Ni3Ge4 (C2/m, no. 12), (310) facet; RPBE; E_ad of H using RPBE 0.09 eV; E_ad of O using RPBE 0.47 eV; RPBE adsorption energy difference E_ads(H) − E_ads(O) -0.38 eV